r²SCAN+rVV10 predicts that the (110) surface of Ti5Ru4Zn in P4/mmm (8.6 Å film) (remark: doubtful: it includes the strain energy of another functional's geometry) has a surface formation energy of 2.83 J/m^2.
PET-OMat-S (machine-learned potential) predicts that the (10-10) surface of hexagonal BaInRh2 in P63/mmc (film thickness 12.0 Å) has a surface formation energy of 1.14 J/m^2.